DFT results

Within rev-vdW-DF2, the band of the O-H stretch of OH bonded to Si (one mode per cell) at the reacting site after the step O-H* + (O)2Hf(C5H5)(NMe2)* → (O)3Hf(C5H5)* + HNMe2 (earlier: HfCp(NMe2)3 binds at O-H and loses NMe2 as HNMe2, then the grafted group loses NMe2 as HNMe2 to another O-H) on a-SiO2 (4.1 OH/nm²) (A_cell = 1.5 nm²) (remark: not checked against measurements; one small patch, and a learned potential made the glass; the product may have lower forms) is found to have an integrated IR absorption intensity per cell, polarised along the surface normal of 0.5 km/mol.